DFT results

compound & symmetry & system & expt. & method & work function φ [eV] \\
\hline
CrB-type TaB(110) surface & - & Ta termination above Ta & TaB (Cmcm): work function 2.89 eV & r²SCAN & 4.14 \\
ScAg2Al & Fm-3m & (100) surface, ending in ScAl over 2 Ag & - & r²SCAN & 3.65 \\